{"formula": "zinc-blende BeS", "sg": "#216", "case": "uniaxial strain ∥ [110]: -2%", "xc": "DFT (LDA)", "elastic strain energy [meV per atom]": 3.332, "uniaxial stress (tension positive) [GPa]": -3.714}
{"formula": "Sr3PtO4", "sg": "#139", "xc": "rSCAN", "theoretical energy gap [eV]": 2.3}